compound, symmetry, theory, minimum optical phonon frequency ω_min at the Γ point (imaginary modes negative) [cm^-1]
Zr₂AlN, R3̄m, r²SCAN, 134.8